[r2SCAN with the gap of HSE06, with independent particles] cubic perovskite AlLaO3: film k at 193 nm = 0.43, index of refraction of the film at 193 nm = 2.81
[r2SCAN with the gap of HSE06, with independent particles] orthorhombic CaGe2O5: film k at 193 nm = 0.20, index of refraction of the film at 193 nm = 2.18
[r2SCAN+U with the gap of HSE06, with independent particles] NbTaCu2O6 in C2/m, monoclinic: film k at 193 nm = 1.38, index of refraction of the film at 193 nm = 2.13
[r2SCAN+D4 with the gap of HSE06, with independent particles] Zn2Te3I4 in P-3m1, trigonal: film k at 193 nm = 1.42, index of refraction of the film at 193 nm = 2.14
[r2SCAN with the gap of HSE06, with independent particles] SnTl2I6 in Fm-3m, cubic: film k at 193 nm = 1.77, index of refraction of the film at 193 nm = 1.29
[r2SCAN+U with the gap of HSE06, with independent particles] W2CrLi2O8 in P-1, triclinic: film k at 193 nm = 1.27, index of refraction of the film at 193 nm = 1.97
[r2SCAN with the gap of HSE06, with independent particles] Au2MgO3 in P6_322, hexagonal: film k at 193 nm = 1.84, index of refraction of the film at 193 nm = 1.56
[r2SCAN with the gap of HSE06, with independent particles] HfMgN2 in I4_1/amd, tetragonal: film k at 193 nm = 1.11, index of refraction of the film at 193 nm = 2.50
[r2SCAN+rVV10, with independent particles] Hg2Ca3Se3 in P4/mmm, tetragonal: film k at 193 nm = 1.50, index of refraction of the film at 193 nm = 1.92, thickness for OD 3 at 193 nm = 71 nm
[r2SCAN with the gap of HSE06, with independent particles] Bi2SF4 in R-3m, rhombohedral: film k at 193 nm = 2.01, index of refraction of the film at 193 nm = 1.22
[r2SCAN, with independent particles] Ta3Ge in Cmcm, orthorhombic: film k at 193 nm = 2.33, index of refraction of the film at 193 nm = 1.85, thickness for OD 3 at 193 nm = 45 nm
[r2SCAN with the gap of HSE06, with independent particles] Sr2Ba3Ge2N6 in C2/c, monoclinic: film k at 193 nm = 1.19, index of refraction of the film at 193 nm = 2.22
[r2SCAN, with independent particles] SnZnTb in P6_3/mmc, hexagonal: film k at 193 nm = 2.35, index of refraction of the film at 193 nm = 1.05, thickness for OD 3 at 193 nm = 47 nm
[r2SCAN+rVV10 with the gap of HSE06, with independent particles] CuGe3N4 in Aea2, orthorhombic: film k at 193 nm = 0.98, index of refraction of the film at 193 nm = 2.56
[r2SCAN with the gap of HSE06, with independent particles] AlGa2InMg4Sr2N8 in P2/m, monoclinic: film k at 193 nm = 1.15, index of refraction of the film at 193 nm = 2.27
[r2SCAN+rVV10 with the gap of HSE06, with independent particles] Ag3PS4 in Cm, monoclinic: film k at 193 nm = 1.49, index of refraction of the film at 193 nm = 2.22